Simulation summary

cleavage of adsorbed CH3Cl into adsorbed CH3 and one Cl adatom on the Si-terminated (021) face of TiSi2 in the C49 structure (lattice constants ordered a < c < b) by rev-vdW-DF2 -> C-Cl distance in the transition state (breaking bond) 2.34 Å, magnitude of the transition state's imaginary frequency (rigid slab) 330 cm-1, net Bader charge on the adsorbate in the transition state -0.46 e, zero-point correction to the forward barrier -0.10 eV
bond scission in CH3Cl* yielding CH3* + Cl* on Si-terminated HfSi(210) (axes chosen so that b < c < a) by rev-vdW-DF2 -> C-Cl distance in the transition state (breaking bond) 2.39 Å, magnitude of the transition state's imaginary frequency (rigid slab) 326 cm-1, net Bader charge on the adsorbate in the transition state -0.45 e, zero-point correction to the forward barrier -0.09 eV
the reaction CH3Cl* → CH3* + Cl* on Sc/Si-terminated ScSi(010) (axes c < a < b) by rev-vdW-DF2 -> C-Cl distance in the transition state (breaking bond) 2.00 Å, magnitude of the transition state's imaginary frequency (rigid slab) 257 cm-1, net Bader charge on the adsorbate in the transition state -0.38 e, zero-point correction to the forward barrier -0.06 eV
CH3Cl(ads) → CH3(ads) + Cl(ads) on Si-terminated IrSi(011) (axes b < a < c) by rev-vdW-DF2 -> C-Cl distance in the transition state (breaking bond) 2.36 Å, magnitude of the transition state's imaginary frequency (rigid slab) 359 cm-1, net Bader charge on the adsorbate in the transition state -0.34 e, zero-point correction to the forward barrier -0.08 eV
CH3Cl(ads) → CH3(ads) + Cl(ads) on Si-terminated PtSi(011) (axes b < a < c) by rev-vdW-DF2 -> C-Cl distance in the transition state (breaking bond) 2.40 Å, magnitude of the transition state's imaginary frequency (rigid slab) 275 cm-1, net Bader charge on the adsorbate in the transition state -0.41 e, zero-point correction to the forward barrier -0.09 eV
the reaction CH3Cl* → CH3* + Cl* on Al/Ni-terminated NiAl(110) by rev-vdW-DF2 -> C-Cl distance in the transition state (breaking bond) 2.53 Å, magnitude of the transition state's imaginary frequency (rigid slab) 218 cm-1, net Bader charge on the adsorbate in the transition state -0.55 e, zero-point correction to the forward barrier -0.13 eV
elementary step CH3Cl* + * → CH3* + Cl* on Ni(111) by rev-vdW-DF2 -> C-Cl distance in the transition state (breaking bond) 2.56 Å, magnitude of the transition state's imaginary frequency (rigid slab) 156 cm-1, net Bader charge on the adsorbate in the transition state -0.32 e, zero-point correction to the forward barrier -0.13 eV
elementary step CH3Cl* + * → CH3* + Cl* on Mo(321) by rev-vdW-DF2 -> C-Cl distance in the transition state (breaking bond) 2.26 Å, magnitude of the transition state's imaginary frequency (rigid slab) 263 cm-1, net Bader charge on the adsorbate in the transition state -0.37 e, zero-point correction to the forward barrier -0.08 eV